With r2SCAN, we obtain for ZnAu$_2$ (P6$_3$/mmc) a ρλ along the worst axis of 9.81 ×10⁻¹⁶ Ω m².

Calculations on Zn$_4$Pd$_5$Mo (P4/mmm) with r2SCAN yield a ρλ along the worst axis of 17.7 ×10⁻¹⁶ Ω m².

Calculations on Sn$_2$InSc (P4/mmm) with r2SCAN yield a ρλ along the worst axis of 11.6 ×10⁻¹⁶ Ω m².

Calculations on Ni$_2$ZrYP$_2$ (P6$_3$/mmc) with r2SCAN yield a ρλ along the worst axis of 36.7 ×10⁻¹⁶ Ω m².

Calculations on Hf3Ti (Pmm2) with r2SCAN yield a ρλ along the worst axis of 15.4 ×10⁻¹⁶ Ω m².

Calculations on Al$_2$Pt$_3$Mn (Imma) with r2SCAN yield a ρλ along the worst axis of 27.5 ×10⁻¹⁶ Ω m².

Calculations on Mo$_3$Er$_2$Si$_4$ (P2$_1$/c) with r2SCAN yield a ρλ along the worst axis of 65.5 ×10⁻¹⁶ Ω m².

With r²SCAN+rVV10, we obtain for Ti$_2$ZrTe$_4$ (C2/m) a ρλ along the worst axis of 75.5 ×10⁻¹⁶ Ω m² and a transport spin polarization P$_t$ of 7 %.

Calculations on GaRhZr$_4$ (I422) with r2SCAN yield a ρλ along the worst axis of 30.2 ×10⁻¹⁶ Ω m².

Calculations on Ta3Au (P4/mmm) with r2SCAN yield a ρλ along the worst axis of 9.72 ×10⁻¹⁶ Ω m².

Calculations on Nb$_2$As (Pnma) with r2SCAN yield a ρλ along the worst axis of 18.1 ×10⁻¹⁶ Ω m².

Calculations on OsTmB$_4$ (Pbam) with r2SCAN yield a ρλ along the worst axis of 34.7 ×10⁻¹⁶ Ω m².

With r2SCAN, we obtain for Mn$_2$ScBC (Cmcm) a ρλ along the worst axis of 58.6 ×10⁻¹⁶ Ω m².

Calculations on ScNiRuZn (Pmmm) with r2SCAN yield a ρλ along the worst axis of 19.2 ×10⁻¹⁶ Ω m².

Calculations on Ba2CuAuP2 (P-6m2) with r²SCAN+rVV10 yield a ρλ along the worst axis of 182 ×10⁻¹⁶ Ω m².

With r2SCAN, we obtain for Hf4C2SbAs (P-6m2) a ρλ along the worst axis of 40.9 ×10⁻¹⁶ Ω m².

Calculations on Lu8Te (P-62m) with r2SCAN yield a ρλ along the worst axis of 47.3 ×10⁻¹⁶ Ω m².

Calculations on InPdSr (Pbcm) with r2SCAN yield a ρλ along the worst axis of 72.4 ×10⁻¹⁶ Ω m².

Calculations on Ba2PdZn3Ge4 (P-4m2) with r2SCAN yield a ρλ along the worst axis of 47.3 ×10⁻¹⁶ Ω m².

Calculations on VNb$_2$TaTe$_8$ (R3m) with r²SCAN+rVV10 yield a ρλ along the worst axis of 170 ×10⁻¹⁶ Ω m² and a transport spin polarization P$_t$ of -24 %.

With r2SCAN, we obtain for In$_3$Zn (R$\bar{3}$m) a ρλ along the worst axis of 10.7 ×10⁻¹⁶ Ω m².

Calculations on PtPd$_5$Y$_2$ (Pbam) with r2SCAN yield a ρλ along the worst axis of 17.0 ×10⁻¹⁶ Ω m².

Calculations on MgCu4Si2 (R-3m) with r2SCAN yield a ρλ along the worst axis of 10.6 ×10⁻¹⁶ Ω m².

With r2SCAN, we obtain for ZnMg$_{12}$Ca$_{16}$ (Cm) a ρλ along the worst axis of 34.4 ×10⁻¹⁶ Ω m².

With r2SCAN, we obtain for Ga$_3$NiY$_2$ (Pmm2) a ρλ along the worst axis of 41.7 ×10⁻¹⁶ Ω m².

With r2SCAN, we obtain for MgZnAl (Pnma) a ρλ along the worst axis of 23.2 ×10⁻¹⁶ Ω m².

With r2SCAN, we obtain for Ni$_3$Ta$_2$Si Laves phase a ρλ along the worst axis of 19.7 ×10⁻¹⁶ Ω m² and a transport spin polarization P$_t$ of 13 %.

Calculations on Sn$_3$CaBa (Cmcm) with r2SCAN yield a ρλ along the worst axis of 95.5 ×10⁻¹⁶ Ω m².

Calculations on Ga$_2$Pd$_9$Sc (P4/mmm) with r2SCAN yield a ρλ along the worst axis of 17.2 ×10⁻¹⁶ Ω m².

With r2SCAN, we obtain for Sc6GeAs2S3 (C2/m) a ρλ along the worst axis of 20.7 ×10⁻¹⁶ Ω m².

Calculations on Sn$_6$SbSe$_3$S$_2$ (C2/m) with r²SCAN+rVV10 yield a ρλ along the worst axis of 44.5 ×10⁻¹⁶ Ω m².

Calculations on Au2Sn (I4/mmm) with r2SCAN yield a ρλ along the worst axis of 14.4 ×10⁻¹⁶ Ω m².